Calculated properties

germanium (100)-(2×1) with a single hydrogen on each dimer atom, after 3.1 H per nm² are replaced by bromine, simulation cell with a 1.28 nm² cross-section parallel to the surface
functional: rev-vdW-DF2//r2SCAN+rVV10
remark: r2SCAN+rVV10 missed its lab check on level shifts
shift of the vacuum level from the unmodified surface (against the potential deep in the slab): 0.86 eV

fluorine-terminated rutile GeO₂(110) slab (5.6 on-top and 5.6 bridge-site F per nm²) that has adsorbed 3.7 HF per nm², simulation cell with a 1.07 nm² cross-section parallel to the surface
functional: r2SCAN+rVV10
remark: a rebuilt layer, which a real surface needn't reach; sensitive to the slab's thickness
shift of the vacuum level from the unmodified surface (against the potential deep in the slab): -0.33 eV

rearranged form of fluorinated α-Al2O3(1-102), with terminal F and bridging F, after replacing 0.8 O per nm² by 2 F each, simulation cell with a 1.22 nm² cross-section parallel to the surface
functional: HSE06//r2SCAN+rVV10
remark: a rebuilt layer, which a real surface needn't reach
shift of the vacuum level from the unmodified surface (against the potential deep in the slab): 0.93 eV

hydroxylated monoclinic ZrO2(001), with 7.5 bridging OH per nm², after replacing 3.7 OH per nm² by Br, 1.07 nm² cell
functional: RPBE//r2SCAN+rVV10
shift of the vacuum level from the unmodified surface (against the potential deep in the slab): 0.93 eV

clean GaAs(110) surface after uptake of 1.5 F atoms/nm², simulation cell with a 1.35 nm² cross-section parallel to the surface
functional: r2SCAN+rVV10
remark: a rebuilt layer, which a real surface needn't reach; this method missed its lab check on level shifts
shift of the vacuum level from the unmodified surface (against the potential deep in the slab): 0.27 eV

diamond(100)-(2×1), with one H on each dimer atom, after replacing 1.0 H per nm² by Cl, simulation cell with a 1.01 nm² cross-section parallel to the surface
functional: r2SCAN+rVV10
remark: this method missed its lab check on level shifts
shift of the vacuum level from the unmodified surface (against the potential deep in the slab): 0.41 eV

α-quartz SiO2(10-10) with 7.6 vicinal silanols per nm², after adsorbing 4.6 HCl per nm², simulation cell with a 1.31 nm² cross-section parallel to the surface
functional: r2SCAN+rVV10
shift of the vacuum level from the unmodified surface (against the potential deep in the slab): 0.31 eV

hydroxylated MgO(111), with 13.1 bridging OH per nm², after replacing 3.3 OH per nm² by F, 0.92 nm² cell
functional: HSE06//r2SCAN+rVV10
shift of the vacuum level from the unmodified surface (against the potential deep in the slab): 0.89 eV

TiO₂-terminated tetragonal SrTiO₃(001), initially bare, with 2.5 O per nm² each replaced by 2 Cl, simulation cell with a 1.21 nm² cross-section parallel to the surface
functional: rev-vdW-DF2//r2SCAN+rVV10
shift of the vacuum level from the unmodified surface (against the potential deep in the slab): 1.55 eV

clean InP(110) surface after uptake of 2.7 N atoms/nm², simulation cell with a 1.47 nm² cross-section parallel to the surface
functional: HSE06//r2SCAN+rVV10
remark: a rebuilt layer, which a real surface needn't reach; r2SCAN+rVV10 missed its lab check on level shifts
shift of the vacuum level from the unmodified surface (against the potential deep in the slab): -0.30 eV